DFT results

Calculations on the reaction O-SiF3* + H2O → O-SiF2(OH)* + HF (co-reactant's ligand exchange; following O-H* + SiF4 → O-SiF3* + HF; the grafted Si is bonded to one O of the surface) on SiO2(101) (α-cristobalite, 4.9 single silanols/nm²) (periodic cell with a 1.63 nm² cross section) with rev-vdW-DF2//r²SCAN+rVV10 (remark: r2SCAN+rVV10 missed its lab check on barriers; a higher saddle may lie on the way) yield an E(TS) − E(adsorbed reactants) of 0.74 eV, a transition-state energy relative to the separated reactants of 0.05 eV, an Ea,rev (from adsorbed products) of 0.59 eV and an overall activation energy (maximum energy increase from any state to any later state, including desorption) of 0.81 eV.
Calculations on the reaction SiH3* → SiH2* + H* (decomposition of an adsorbed fragment; the group's H moves to a surface N atom that is two bonds from its site, and its Si atom bonds to a surface In atom that is three or more bonds from its site) at two bonded surface atoms (In-H and N-SiH3) on otherwise clean InN(10-10) surface (1.61 nm² slab cell) with rev-vdW-DF2//r²SCAN+rVV10 (remark: r2SCAN+rVV10 missed its lab check on barriers) yield an Ea of 1.10 eV.
Calculations on the reaction N-H* + N-Ti(OiPr)3* → (N)2Ti(OiPr)2* + iPrOH (later ligand exchange; following N-H* + Ti(OiPr)4 → N-Ti(OiPr)3* + iPrOH; the grafted Ti is bonded to one NH of the surface) on β-Si3N4(0001) with NH2 at 6.0 × 10¹⁴ cm⁻² and NH at 6.0 × 10¹⁴ cm⁻² (periodic cell with a 1.50 nm² cross section) with r²SCAN+rVV10 (remark: this method missed its lab check on barriers; may be largely strain) yield an Ea of 1.09 eV, an Ea,rev (from adsorbed products) of 0.22 eV and an overall activation energy (maximum energy increase from any state to any later state, including desorption) of 1.53 eV.
With HSE06-D3(BJ)//r²SCAN+rVV10, we obtain for the reaction O-H* + Si2Cl6 → O-Si(SiCl3)Cl2* + HCl (first ligand exchange; SiCl3 = trichlorosilyl) on hydroxylated wurtzite-structure ZnO(10-10) slab with 3.0 on-top OH, 3.0 bridging OH and 3.0 H2O per nm² (1.34 nm² slab cell) (remark: r2SCAN+rVV10 missed its lab check on barriers; a barrierless path may exist; a lower path may exist; a more strongly bound state lies off this path) a surface reaction barrier from the adsorbed reactant, E_act of 0.43 eV.
Calculations on the ligand transfer O* + PCl3 → O-PCl2* + Cl*, which hands Cl to a top Y atom (originally bonded to 5 O) on bare bixbyite Y2O3(111) surface (lateral cell area of 1.94 nm²) with r²SCAN+rVV10 (remark: not checked against measurements; a barrierless path may exist; a lower path may exist; the ligand ends on another atom) yield a forward activation barrier starting from the adsorbed reactant of 0.14 eV, a transition-state energy relative to the separated reactants of -0.89 eV, a barrier height for the reverse reaction of 2.81 eV and an overall activation barrier (maximum energy increase from any state to a subsequent one) of 0.14 eV.
With RPBE//r²SCAN+rVV10, we obtain for the etch step COF2(g) → COF (on 1 La and 1 O) + F (on 3 La), with the surface's La-O formed (COF2 breaking its C-F bond) on clean La2O3(0001) (hexagonal polymorph) (periodic slab with a lateral area of 1.20 nm²) (remark: not checked against measurements; the path starts from an adduct; the saddle covers only a later part of the step) an E(TS) − E(adsorbed reactants) of -0.01 eV and a transition-state energy relative to the separated reactants of -0.90 eV.
Calculations on the etch step (*As)2(*AsF)GaF → the surface without it + GaF(g) (GaF leaving; once the site has reacted with 1 F2) on unpassivated GaAs(110) surface (periodic slab with a lateral area of 1.35 nm²) with HSE06-D3(BJ)//r²SCAN+rVV10 (remark: not checked against measurements; a spin crossing wasn't calculated; a structure isn't fully relaxed; it's only for a move to another site; its electronic state is in doubt; the saddle may be that of another motion) yield an Ea of 2.71 eV and a reverse barrier height measured from the adsorbed product state of 1.09 eV.
Calculations on the reaction NH3(g) → NH2* + H* (dissociative adsorption) at the two atoms of the upper terrace's last dimer (bare Si and bare Si) on clean, stepped (001) surface of silicon (2×1, SB steps, rebonded edge) (4.73 nm² slab cell) with RPBE//r²SCAN+rVV10 (remark: r2SCAN+rVV10 missed its lab check on barriers; the steps were kept buckled, though a level form with spins is lower in some methods) yield a surface reaction barrier from the adsorbed reactant, E_act of 1.03 eV, a transition-state energy relative to the separated reactants of -0.05 eV and a reverse activation barrier Ea(rev) of 1.61 eV.